Relaxed structures from a DFT study of In on Si's site at the Si core of the Frank partial of vacancy type in SiC (P63mc)

They can include metastable forms and reference structures, such as a clean host or a free molecule. Learned potentials proposed many of the starting structures, and made any amorphous part.

The defect in the perfect supercell (C384InSi383, charge +1), relaxed in r2SCAN:
768
Lattice="15.992 -20.1532 0 15.992 20.1532 0 0 0 12.3107" pbc="T T T"
Si 17.769 -17.618 0
C 17.77 -15.727 -0.001
C 10.661 -13.227 0
C 15.992 -13.221 -0.001
C 21.324 -13.223 -0.001
Si 14.214 -12.592 -0.001
Si 19.546 -12.592 -0.001
C 8.885 -10.704 0
C 14.215 -10.699 0
C 19.546 -10.699 0
Si 10.662 -10.079 0.001
Si 15.992 -10.076 0.001
Si 21.322 -10.077 0
C 10.663 -8.19 0
C 15.992 -8.188 0
C 21.322 -8.189 0
Si 7.113 -7.565 0
Si 12.44 -7.559 0.001
Si 17.769 -7.557 0
Si 23.098 -7.559 0
C 12.441 -5.664 0
C 17.768 -5.663 0
C 23.098 -5.664 -0.001
Si 5.343 -5.049 0
Si 10.664 -5.041 0
Si 15.992 -5.039 0
Si 21.321 -5.039 -0.001
C 10.667 -3.153 0.001
C 15.992 -3.151 0
C 21.32 -3.152 -0.001
Si 8.891 -2.52 0
Si 14.216 -2.52 0
Si 19.544 -2.52 0
C 3.556 -0.625 0.006
C 8.887 -0.626 0.001
C 14.216 -0.626 0.001
C 19.545 -0.626 0
C 24.874 -0.626 -0.001
Si 5.334 0.002 0.003
Si 10.664 -0.001 0.001
Si 15.992 -0.002 0.001
Si 21.321 -0.002 0
C 5.334 1.891 0.001
C 10.662 1.886 0.001
C 15.992 1.885 0
C 21.322 1.886 0
C 26.653 1.887 -0.001
Si 7.111 2.52 0
Si 12.439 2.517 0.001
Si 17.769 2.516 0
Si 23.099 2.517 0
Si 28.43 2.521 -0.001
C 7.109 4.414 0
C 12.438 4.411 0
C 17.769 4.41 0
C 23.099 4.411 0
C 28.43 4.416 -0.001
Si 10.661 5.035 0
Si 15.992 5.033 0
Si 21.322 5.034 -0.001
Si 26.653 5.037 -0.001
C 10.661 6.923 0
C 15.992 6.921 0
C 21.323 6.922 0
Si 8.884 7.556 0
Si 14.215 7.552 0
Si 19.546 7.551 0
Si 24.876 7.555 0
C 8.883 9.45 0
C 14.215 9.446 0
C 19.547 9.445 0
Si 10.66 10.072 0
Si 15.992 10.069 0
Si 21.326 10.066 -0.001
C 10.659 11.961 -0.001
Si 12.436 12.589 -0.001
Si 17.77 12.589 0
C 17.771 14.484 0.001
Si 15.101 -17.617 1.539
C 15.102 -15.726 1.539
Si 13.325 -15.11 1.538
Si 18.66 -15.108 1.539
C 13.325 -13.223 1.539
C 18.658 -13.221 1.539
Si 11.549 -12.595 1.538
Si 16.88 -12.592 1.539
C 11.55 -10.701 1.539
C 16.88 -10.698 1.539
C 22.211 -10.701 1.539
Si 13.327 -10.077 1.539
Si 18.657 -10.076 1.539
C 7.999 -8.194 1.54
C 13.327 -8.189 1.539
C 18.657 -8.188 1.539
C 23.987 -8.19 1.538
Si 9.776 -7.561 1.54
Si 15.104 -7.558 1.539
Si 20.434 -7.558 1.539
Si 25.763 -7.561 1.538
C 9.779 -5.666 1.54
C 15.104 -5.663 1.539
C 20.433 -5.664 1.538
C 25.763 -5.665 1.537
Si 8.002 -5.043 1.54
Si 13.328 -5.04 1.539
Si 18.656 -5.039 1.538
Si 23.986 -5.04 1.537
C 2.895 -3.244 1.547
C 8.009 -3.155 1.541
C 13.329 -3.152 1.539
C 18.656 -3.151 1.538
C 23.984 -3.152 1.537
C 29.317 -3.152 1.536
Si 6.233 -2.521 1.541
Si 11.553 -2.52 1.54
Si 16.88 -2.52 1.539
Si 22.208 -2.52 1.538
Si 27.538 -2.52 1.535
C 6.223 -0.627 1.541
C 11.551 -0.626 1.54
C 16.88 -0.626 1.539
C 22.209 -0.626 1.538
C 27.541 -0.625 1.537
C 0.886 -0.396 1.538
Si 2.675 0.048 1.543
Si 8 -0.001 1.541
Si 13.328 -0.002 1.54
Si 18.657 -0.002 1.539
Si 23.986 -0.002 1.538
Si 29.321 -0.001 1.537
C 2.685 1.928 1.54
C 7.998 1.887 1.54
C 13.327 1.885 1.539
C 18.657 1.885 1.539
C 23.987 1.886 1.538
C 29.32 1.889 1.538
Si 4.454 2.539 1.54
Si 9.775 2.518 1.54
Si 15.104 2.516 1.539
Si 20.434 2.517 1.539
Si 25.764 2.518 1.538
C 4.45 4.428 1.539
C 9.773 4.412 1.539
C 15.103 4.41 1.539
C 20.434 4.41 1.538
C 25.765 4.412 1.538
Si 7.997 5.038 1.539
Si 13.326 5.034 1.538
Si 18.657 5.033 1.538
Si 23.988 5.035 1.538
C 7.996 6.926 1.539
C 13.326 6.922 1.539
C 18.658 6.921 1.539
C 23.988 6.923 1.539
Si 6.219 7.559 1.539
Si 11.549 7.553 1.538
Si 16.881 7.551 1.538
Si 22.212 7.552 1.539
C 11.549 9.448 1.538
C 16.881 9.445 1.539
C 22.213 9.446 1.54
Si 7.995 10.074 1.539
Si 13.326 10.07 1.539
Si 18.659 10.068 1.54
Si 23.99 10.07 1.54
C 13.325 11.958 1.538
C 18.662 11.957 1.539
Si 15.102 12.589 1.539
Si 20.45 12.572 1.541
C 20.469 14.45 1.54
C 15.103 14.484 1.538
Si 13.328 15.112 1.536
Si 18.696 15.08 1.539
In 16.884 17.643 1.535
Si 15.989 -20.102 3.086
C 15.981 -18.223 3.096
Si 17.77 -17.617 3.081
C 17.77 -15.726 3.079
Si 15.991 -15.107 3.079
C 10.661 -13.227 3.078
C 15.992 -13.22 3.079
C 21.324 -13.223 3.079
Si 14.214 -12.592 3.078
Si 19.546 -12.592 3.078
C 8.885 -10.704 3.079
C 14.215 -10.699 3.078
C 19.546 -10.699 3.078
Si 10.662 -10.079 3.079
Si 15.992 -10.076 3.078
Si 21.322 -10.077 3.078
C 10.663 -8.191 3.079
C 15.992 -8.188 3.078
C 21.322 -8.189 3.077
Si 7.114 -7.565 3.08
Si 12.44 -7.559 3.079
Si 17.769 -7.557 3.078
Si 23.098 -7.559 3.077
C 7.12 -5.671 3.081
C 12.441 -5.664 3.078
C 17.768 -5.663 3.077
C 23.098 -5.665 3.076
Si 5.344 -5.049 3.08
Si 10.665 -5.041 3.079
Si 15.992 -5.039 3.077
Si 21.321 -5.04 3.076
Si 26.651 -5.041 3.076
C 5.376 -3.158 3.097
C 10.667 -3.153 3.079
C 15.992 -3.151 3.078
C 21.32 -3.152 3.076
C 26.647 -3.152 3.076
Si 3.598 -2.527 3.087
Si 8.892 -2.52 3.081
Si 14.216 -2.52 3.078
Si 19.544 -2.52 3.077
Si 24.871 -2.52 3.075
C 3.557 -0.626 3.076
C 8.887 -0.626 3.079
C 14.215 -0.626 3.078
C 19.545 -0.626 3.077
C 24.875 -0.626 3.076
C 30.209 -0.624 3.079
Si 5.335 0.001 3.08
Si 10.664 -0.002 3.079
Si 15.992 -0.002 3.078
Si 21.321 -0.002 3.077
Si 26.652 0 3.076
C 5.335 1.891 3.079
C 10.662 1.886 3.078
C 15.992 1.885 3.078
C 21.322 1.886 3.077
C 26.653 1.888 3.077
Si 7.111 2.52 3.08
Si 12.439 2.517 3.078
Si 17.769 2.516 3.078
Si 23.099 2.517 3.077
Si 28.43 2.521 3.078
C 7.11 4.414 3.079
C 12.438 4.411 3.078
C 17.769 4.41 3.078
C 23.099 4.411 3.077
C 28.43 4.416 3.078
Si 5.334 5.044 3.079
Si 10.661 5.035 3.077
Si 15.992 5.033 3.077
Si 21.322 5.034 3.077
Si 26.653 5.037 3.077
C 10.661 6.923 3.077
C 15.992 6.921 3.078
C 21.323 6.922 3.078
Si 8.884 7.556 3.078
Si 14.215 7.551 3.077
Si 19.546 7.551 3.078
Si 24.876 7.554 3.078
C 8.883 9.45 3.078
C 14.215 9.445 3.077
C 19.547 9.445 3.079
Si 10.66 10.072 3.078
Si 15.993 10.068 3.078
Si 21.326 10.065 3.081
C 10.659 11.961 3.077
C 15.991 11.956 3.079
C 21.329 11.95 3.083
Si 12.436 12.589 3.077
Si 17.772 12.587 3.081
C 12.437 14.485 3.077
C 17.772 14.482 3.08
Si 15.98 15.08 3.104
Si 14.189 17.631 3.099
C 15.88 16.91 3.281
Si 15.097 -17.612 4.626
C 15.099 -15.724 4.623
Si 13.323 -15.109 4.617
Si 18.658 -15.11 4.617
C 13.325 -13.222 4.617
C 18.658 -13.222 4.618
Si 11.548 -12.595 4.616
Si 16.881 -12.592 4.617
C 11.55 -10.701 4.617
C 16.881 -10.698 4.617
C 22.211 -10.701 4.617
Si 7.998 -10.082 4.618
Si 13.327 -10.077 4.617
Si 18.657 -10.076 4.617
C 8 -8.193 4.619
C 13.327 -8.189 4.617
C 18.657 -8.188 4.616
C 23.986 -8.191 4.616
Si 9.777 -7.561 4.618
Si 15.104 -7.557 4.617
Si 20.433 -7.558 4.616
Si 25.762 -7.561 4.616
C 9.779 -5.666 4.619
C 15.105 -5.663 4.617
C 20.433 -5.664 4.615
C 25.761 -5.666 4.614
Si 8.004 -5.042 4.62
Si 13.328 -5.04 4.617
Si 18.656 -5.039 4.615
Si 23.984 -5.04 4.614
C 2.67 -3.153 4.62
C 8.013 -3.154 4.624
C 13.329 -3.152 4.617
C 18.656 -3.151 4.616
C 23.983 -3.152 4.614
C 29.285 -3.158 4.639
Si 6.24 -2.52 4.629
Si 11.553 -2.52 4.618
Si 16.88 -2.52 4.616
Si 22.207 -2.52 4.615
Si 27.521 -2.519 4.62
C 0.886 -0.624 4.615
C 6.224 -0.625 4.62
C 11.551 -0.626 4.618
C 16.88 -0.626 4.617
C 22.209 -0.626 4.616
C 27.538 -0.625 4.617
Si 2.667 -0.002 4.616
Si 8 0 4.619
Si 13.328 -0.002 4.617
Si 18.657 -0.002 4.617
Si 23.985 -0.001 4.616
Si 29.317 0.003 4.617
C 2.665 1.889 4.616
C 7.998 1.887 4.618
C 13.327 1.885 4.617
C 18.657 1.885 4.616
C 23.987 1.886 4.616
C 29.316 1.892 4.618
Si 4.443 2.521 4.617
Si 9.775 2.518 4.618
Si 15.104 2.516 4.617
Si 20.434 2.516 4.616
Si 25.763 2.518 4.616
C 4.443 4.416 4.617
C 9.774 4.412 4.617
C 15.103 4.41 4.616
C 20.434 4.41 4.616
C 25.764 4.412 4.616
Si 7.997 5.037 4.617
Si 13.326 5.034 4.616
Si 18.657 5.033 4.616
Si 23.988 5.035 4.616
C 7.996 6.925 4.617
C 13.326 6.921 4.616
C 18.658 6.921 4.617
C 23.989 6.923 4.617
Si 6.219 7.559 4.617
Si 11.548 7.552 4.616
Si 16.881 7.551 4.616
Si 22.212 7.552 4.617
C 11.547 9.445 4.616
C 16.882 9.444 4.617
C 22.213 9.445 4.619
Si 7.995 10.074 4.617
Si 13.324 10.065 4.617
Si 18.659 10.069 4.618
C 13.32 11.951 4.617
C 18.66 11.957 4.618
Si 15.097 12.571 4.627
Si 20.438 12.589 4.618
C 15.088 14.451 4.642
C 20.439 14.485 4.617
Si 13.32 15.105 4.62
Si 18.66 15.11 4.616
Si 16.874 17.631 4.649
Si 15.991 -20.149 6.156
C 15.99 -18.26 6.157
Si 17.769 -17.631 6.156
C 17.768 -15.736 6.156
Si 15.991 -15.108 6.157
C 10.661 -13.227 6.155
C 15.993 -13.221 6.157
C 21.323 -13.226 6.156
Si 14.215 -12.593 6.155
Si 19.546 -12.593 6.156
C 8.886 -10.704 6.156
C 14.215 -10.699 6.156
C 19.546 -10.7 6.156
Si 10.662 -10.079 6.156
Si 15.992 -10.076 6.156
Si 21.322 -10.077 6.156
C 10.663 -8.19 6.157
C 15.992 -8.188 6.155
C 21.321 -8.189 6.155
Si 7.111 -7.561 6.157
Si 12.44 -7.559 6.156
Si 17.769 -7.557 6.155
Si 23.097 -7.559 6.154
C 7.112 -5.666 6.157
C 12.441 -5.664 6.156
C 17.769 -5.663 6.155
C 23.096 -5.665 6.153
Si 5.335 -5.042 6.157
Si 10.665 -5.041 6.157
Si 15.992 -5.039 6.155
Si 21.319 -5.04 6.154
Si 26.645 -5.042 6.154
C 5.338 -3.152 6.159
C 10.669 -3.152 6.158
C 15.992 -3.151 6.155
C 21.318 -3.152 6.153
C 26.637 -3.154 6.159
Si 3.56 -2.519 6.157
Si 8.894 -2.52 6.16
Si 14.217 -2.52 6.155
Si 19.543 -2.52 6.154
Si 24.865 -2.52 6.155
C 3.556 -0.625 6.157
C 8.888 -0.626 6.158
C 14.216 -0.626 6.156
C 19.544 -0.626 6.155
C 24.873 -0.626 6.155
C 30.206 -0.625 6.155
Si 5.334 0 6.158
Si 10.664 -0.001 6.157
Si 15.992 -0.002 6.156
Si 21.32 -0.002 6.155
Si 26.649 0 6.156
C 5.331 1.888 6.156
C 10.662 1.886 6.156
C 15.992 1.885 6.155
C 21.322 1.886 6.155
C 26.651 1.888 6.155
Si 7.109 2.519 6.157
Si 12.439 2.517 6.156
Si 17.769 2.516 6.155
Si 23.098 2.517 6.155
Si 28.427 2.521 6.156
C 7.108 4.413 6.156
C 12.438 4.411 6.155
C 17.769 4.41 6.155
C 23.099 4.411 6.155
C 28.428 4.416 6.156
Si 5.331 5.039 6.155
Si 10.661 5.035 6.155
Si 15.992 5.033 6.155
Si 21.322 5.034 6.155
Si 26.652 5.038 6.155
C 10.661 6.923 6.156
C 15.992 6.92 6.155
C 21.323 6.922 6.156
Si 8.884 7.555 6.155
Si 14.215 7.551 6.155
Si 19.546 7.552 6.155
Si 24.876 7.555 6.155
C 8.883 9.449 6.155
C 14.215 9.444 6.155
C 19.547 9.446 6.156
Si 10.659 10.07 6.155
Si 15.994 10.063 6.158
Si 21.325 10.071 6.157
C 15.995 11.949 6.16
C 10.657 11.959 6.155
C 21.325 11.96 6.157
Si 12.433 12.586 6.156
Si 17.77 12.588 6.157
C 12.428 14.481 6.158
C 17.77 14.485 6.157
Si 15.991 15.105 6.159
C 15.985 16.995 6.187
Si 14.209 17.634 6.159
Si 15.102 -17.63 7.695
C 15.102 -15.735 7.694
Si 13.325 -15.113 7.693
Si 18.657 -15.113 7.694
C 13.326 -13.225 7.694
C 18.658 -13.225 7.694
Si 11.549 -12.596 7.694
Si 16.882 -12.591 7.694
C 11.55 -10.702 7.695
C 16.881 -10.698 7.694
C 22.21 -10.702 7.694
Si 7.997 -10.081 7.695
Si 13.327 -10.077 7.695
Si 18.658 -10.076 7.695
C 7.998 -8.192 7.695
C 13.328 -8.189 7.695
C 18.657 -8.188 7.694
C 23.985 -8.191 7.693
Si 9.775 -7.56 7.695
Si 15.105 -7.557 7.695
Si 20.433 -7.558 7.694
Si 25.76 -7.562 7.694
C 9.776 -5.665 7.695
C 15.105 -5.663 7.694
C 20.433 -5.663 7.693
C 25.757 -5.668 7.692
Si 7.999 -5.041 7.695
Si 13.329 -5.04 7.694
Si 18.656 -5.039 7.693
Si 23.981 -5.041 7.692
C 2.669 -3.152 7.697
C 8.001 -3.152 7.696
C 13.33 -3.152 7.695
C 18.656 -3.151 7.694
C 23.976 -3.153 7.692
C 29.306 -3.156 7.692
Si 6.224 -2.52 7.696
Si 11.555 -2.519 7.695
Si 16.88 -2.52 7.694
Si 22.203 -2.52 7.692
Si 27.531 -2.52 7.691
C 0.889 -0.623 7.695
C 6.221 -0.626 7.696
C 11.552 -0.626 7.695
C 16.88 -0.626 7.694
C 22.208 -0.626 7.693
C 27.539 -0.626 7.693
Si 2.667 0.002 7.697
Si 7.999 0 7.696
Si 13.329 -0.002 7.695
Si 18.657 -0.002 7.694
Si 23.984 -0.001 7.694
Si 29.316 0.001 7.694
C 2.666 1.89 7.695
C 7.997 1.887 7.695
C 13.327 1.886 7.695
C 18.657 1.885 7.694
C 23.986 1.886 7.693
C 29.317 1.889 7.693
Si 4.443 2.521 7.696
Si 9.774 2.518 7.695
Si 15.104 2.516 7.695
Si 20.434 2.516 7.694
Si 25.762 2.519 7.694
C 4.442 4.415 7.695
C 9.773 4.411 7.694
C 15.103 4.41 7.694
C 20.434 4.41 7.694
C 25.763 4.413 7.693
Si 7.996 5.037 7.694
Si 13.327 5.034 7.694
Si 18.657 5.033 7.694
Si 23.987 5.035 7.693
C 7.996 6.925 7.694
C 13.326 6.921 7.694
C 18.658 6.92 7.694
C 23.988 6.924 7.694
Si 16.882 7.549 7.694
Si 6.219 7.557 7.694
Si 11.549 7.553 7.694
Si 22.211 7.553 7.694
C 11.549 9.447 7.694
C 16.883 9.441 7.695
C 22.212 9.448 7.695
Si 7.994 10.073 7.694
Si 13.326 10.067 7.694
Si 18.659 10.069 7.695
C 13.324 11.955 7.693
C 18.659 11.959 7.695
Si 15.101 12.583 7.695
Si 20.436 12.591 7.696
C 15.098 14.477 7.694
C 20.437 14.487 7.695
Si 13.322 15.108 7.691
Si 18.659 15.111 7.695
Si 16.886 17.637 7.695
Si 15.99 -20.149 9.235
C 15.99 -18.26 9.232
Si 17.768 -17.631 9.235
C 17.768 -15.736 9.233
Si 15.991 -15.108 9.23
C 10.661 -13.227 9.233
C 15.993 -13.221 9.232
C 21.323 -13.226 9.233
Si 14.215 -12.593 9.232
Si 19.546 -12.593 9.232
C 8.886 -10.704 9.233
C 14.215 -10.699 9.233
C 19.546 -10.7 9.233
Si 10.662 -10.079 9.233
Si 15.992 -10.076 9.233
Si 21.322 -10.077 9.233
C 10.663 -8.19 9.233
C 15.992 -8.188 9.233
C 21.321 -8.189 9.232
Si 7.11 -7.561 9.234
Si 12.44 -7.558 9.233
Si 17.769 -7.557 9.233
Si 23.097 -7.559 9.233
C 7.111 -5.666 9.234
C 12.441 -5.664 9.233
C 17.769 -5.663 9.233
C 23.096 -5.665 9.232
Si 5.334 -5.042 9.234
Si 10.665 -5.041 9.232
Si 15.992 -5.039 9.233
Si 21.32 -5.039 9.232
Si 26.645 -5.042 9.228
C 5.337 -3.152 9.234
C 10.668 -3.152 9.233
C 15.993 -3.151 9.233
C 21.319 -3.152 9.233
C 26.634 -3.154 9.224
Si 3.558 -2.519 9.236
Si 8.892 -2.519 9.231
Si 14.217 -2.52 9.233
Si 19.543 -2.52 9.233
Si 24.864 -2.52 9.228
C 3.555 -0.625 9.236
C 8.887 -0.626 9.234
C 14.216 -0.626 9.234
C 19.544 -0.626 9.233
C 24.872 -0.626 9.231
C 30.205 -0.625 9.231
Si 5.333 0.001 9.235
Si 10.664 -0.001 9.234
Si 15.992 -0.002 9.234
Si 21.32 -0.002 9.233
Si 26.649 0 9.232
C 5.331 1.888 9.234
C 10.662 1.886 9.233
C 15.992 1.885 9.233
C 21.322 1.886 9.233
C 26.65 1.888 9.231
Si 7.109 2.519 9.234
Si 12.439 2.517 9.234
Si 17.769 2.516 9.233
Si 23.098 2.517 9.233
Si 28.426 2.521 9.232
C 7.108 4.413 9.233
C 12.438 4.411 9.233
C 17.769 4.41 9.233
C 23.099 4.411 9.233
C 28.428 4.415 9.232
Si 5.331 5.039 9.233
Si 10.661 5.035 9.232
Si 15.992 5.033 9.233
Si 21.322 5.034 9.232
Si 26.651 5.038 9.232
C 10.661 6.922 9.233
C 15.992 6.92 9.233
C 21.323 6.922 9.233
Si 8.884 7.555 9.232
Si 14.215 7.551 9.233
Si 19.546 7.552 9.233
Si 24.876 7.555 9.232
C 8.883 9.449 9.232
C 14.215 9.444 9.233
C 19.547 9.447 9.234
Si 10.659 10.07 9.233
Si 15.994 10.064 9.232
Si 21.325 10.071 9.234
C 15.995 11.949 9.229
C 10.657 11.959 9.232
C 21.325 11.96 9.234
Si 12.433 12.586 9.231
Si 17.769 12.589 9.234
C 12.428 14.481 9.226
C 17.769 14.485 9.234
Si 15.99 15.105 9.228
C 15.984 16.995 9.205
Si 14.207 17.633 9.225
C 29.279 -3.157 10.745
C 15.087 14.451 10.747
Si 16.868 17.63 10.741
Si 15.096 -17.612 10.763
C 15.099 -15.723 10.765
Si 13.323 -15.109 10.769
Si 18.658 -15.11 10.771
C 13.325 -13.222 10.771
C 18.658 -13.222 10.771
Si 11.548 -12.595 10.771
Si 16.881 -12.592 10.771
C 11.55 -10.701 10.772
C 16.881 -10.698 10.772
C 22.211 -10.701 10.771
Si 7.998 -10.082 10.772
Si 13.327 -10.077 10.772
Si 18.657 -10.076 10.772
C 7.999 -8.193 10.771
C 13.327 -8.189 10.772
C 18.657 -8.188 10.772
C 23.986 -8.191 10.771
Si 9.776 -7.56 10.772
Si 15.104 -7.557 10.772
Si 20.433 -7.558 10.772
Si 25.762 -7.561 10.771
C 9.778 -5.666 10.771
C 15.104 -5.663 10.772
C 20.433 -5.664 10.771
C 25.762 -5.666 10.77
Si 8.002 -5.042 10.77
Si 13.328 -5.04 10.771
Si 18.656 -5.039 10.771
Si 23.984 -5.04 10.77
C 2.666 -3.152 10.775
C 8.01 -3.154 10.769
C 13.329 -3.152 10.772
C 18.656 -3.151 10.772
C 23.982 -3.152 10.771
Si 6.236 -2.519 10.764
Si 11.553 -2.52 10.772
Si 16.88 -2.52 10.772
Si 22.207 -2.52 10.771
Si 27.52 -2.52 10.759
C 0.885 -0.624 10.774
C 6.223 -0.625 10.773
C 11.551 -0.626 10.773
C 16.88 -0.626 10.772
C 22.209 -0.626 10.771
C 27.537 -0.625 10.769
Si 2.664 -0.001 10.777
Si 8 0 10.774
Si 13.328 -0.002 10.773
Si 18.657 -0.002 10.772
Si 23.985 -0.002 10.771
Si 29.316 0.002 10.77
C 2.665 1.89 10.774
C 7.998 1.887 10.772
C 13.327 1.885 10.772
C 18.657 1.885 10.772
C 23.987 1.886 10.771
C 29.316 1.892 10.768
Si 4.443 2.521 10.774
Si 9.775 2.518 10.773
Si 15.104 2.516 10.772
Si 20.434 2.517 10.772
Si 25.763 2.518 10.771
C 4.443 4.416 10.773
C 9.774 4.412 10.772
C 15.103 4.41 10.772
C 20.434 4.41 10.772
C 25.764 4.412 10.771
Si 7.997 5.037 10.771
Si 13.326 5.034 10.772
Si 18.657 5.033 10.771
Si 23.988 5.035 10.771
C 7.996 6.925 10.772
C 13.326 6.922 10.772
C 18.658 6.921 10.772
C 23.988 6.923 10.772
Si 6.219 7.559 10.771
Si 11.548 7.552 10.771
Si 16.881 7.551 10.772
Si 22.212 7.552 10.771
C 11.547 9.445 10.771
C 16.882 9.445 10.772
C 22.213 9.445 10.771
Si 7.995 10.074 10.772
Si 13.323 10.065 10.772
Si 18.659 10.07 10.773
C 13.32 11.95 10.77
C 18.659 11.958 10.772
Si 15.095 12.573 10.762
Si 20.437 12.59 10.773
C 20.438 14.486 10.774
Si 13.32 15.106 10.761
Si 18.659 15.111 10.775
C 15.877 16.915 12.119
Si 15.987 -20.102 12.305
C 15.981 -18.222 12.292
Si 15.991 -15.107 12.308
C 7.119 -5.67 12.309
Si 26.651 -5.041 12.307
C 5.371 -3.158 12.3
C 26.646 -3.152 12.308
Si 3.591 -2.525 12.305
Si 24.871 -2.52 12.309
C 30.208 -0.625 12.306
Si 26.651 -0.001 12.309
Si 5.334 5.043 12.309
C 15.991 11.957 12.308
C 21.329 11.951 12.307
C 12.436 14.486 12.307
Si 15.978 15.085 12.28
Si 14.188 17.628 12.274
